Within GGA-PBE, trigonal MgZn5O6 (space group P31m, #157) is found to have an a of 5.694 Å and a c-axis length of 5.285 Å.
orthorhombic AuAlSe2 (space group Pmn21, #31) was studied in SevenNet-0+D3(BJ) (machine-learned potential) (remark: without LO-TO splitting), where its highest phonon wavenumber at q = 0 (without LO–TO splitting) equals 359 cm⁻¹.
tetragonal Sr2CaMgF8 (space group I4/mmm, #139) was studied in GGA-PBEsol, where its mean atomic volume equals 13.8 Å³ per atom.
Within GGA-PBEsol, hexagonal HfMoN2 (space group P-6m2, #187) is found to have an a of 3.610 Å and a c-axis length of 4.384 Å.
AuCuAl4 (space group I422) was studied in GGA-PBEsol, where its density of states N(E) averaged over approximately E_F ± 0.2 eV equals 0.361 states/eV per atom.
Within LDA, a slab cut parallel to the (100) plane of NiPt (approximately 9 Å thick, {111} in cubic notation) is found to have a density of states N(E) averaged over approximately E_F ± 0.2 eV of 1.852 states/eV per atom, a spin polarization near E_F of -55.17 % and a max. atomic spin moment m_s of 0.771 μB.
Within GGA-PBE, Nb substituting for Sc in ScTaB4 (space group Pmmm) (1 in 4) is found to have a density of states N(E) averaged over approximately E_F ± 0.4 eV of 0.178 states/eV per atom.
Sn substituting for In in CuAu-ordered InGaP2 (space group P-4m2) (1 in 8) was studied in GGA-PBE, where its a equals 4.055 Å, its c-axis length equals 5.765 Å, its ⟨d⟩ from the doped site to its 4 NNs equals 2.565 Å and its ΔV/V (per-atom volumes) equals 0.989 %.
monoclinic SnBiSbTe4 (space group P2, #3) was studied in PET-OMat-S (machine-learned potential), where its maximum zone-centre phonon frequency ω_max of the modelled cell equals 145.2 cm⁻¹.
rhombohedral CuZnSe2 (space group R3m, #160) was studied in MACE-MPA-0 (machine-learned potential), where its formation energy equals -0.40 eV/atom.
hexagonal LaYCl6 (space group P-6, #174) was studied in GGA-PBEsol, where its a equals 7.360 Å and its c-axis length equals 4.157 Å.
Within GGA-PBEsol, Li2AlGaO4 (space group C2221) is found to have a m_h* (harmonic average over directions) of 2.671 m_0 and a mixing energy relative to LiAlO2 and LiGaO2 in the P41212 structure of 4.181 meV per atom.